Compound & Space group & System & Functional & Remark & Result \\
\hline
fcc Ir(111) leads across roughly 10 Å of liquid-quenched Ti3SiN4 & - & mean of 3 small samples, listed from the bottom up, close-packed rows parallel, the two leads aligned & r²SCAN & this method missed its lab check; a learned potential made the glass; the film has at least partly crystallized; it has moments that may be an artifact & lowest unrelaxed work of separation among the cuts 3.92 J/m²; relaxed work of separation at the weakest rigid cut 2.71 J/m² \\
titanium disilicide (TiSi2) & Cmcm & mode I cleavage on (100), C49 structure, axes a < c < b, cut through an atomic plane whose atoms are split between the two faces, 1 Ti + 1 Si per cell outermost on one face and 1 Ti + 3 Si per cell on the other & PBEsol on rescaled r2SCAN geometries & not checked against measurements; this cut was chosen for its relaxed work, and a flat one may break fewer bonds & rigid decohesion energy (sum over both surfaces, no relaxation) 4.85 J/m²; rigid-block cohesive strength estimated at the separation of maximum traction in r2SCAN 31.5 GPa \\
rhenium (Re) & P63/mmc & mode I cleavage on (0001), cut across the 2.23 Å interlayer gap & r2SCAN+rVV10 on r2SCAN geometries & not checked against measurements; in r2SCAN the structure is unstable, or nearly so, even before it's strained & rigid decohesion energy (sum over both surfaces, no relaxation) 6.96 J/m²; rigid-block cohesive strength estimated at the separation of maximum traction in r2SCAN 46.5 GPa \\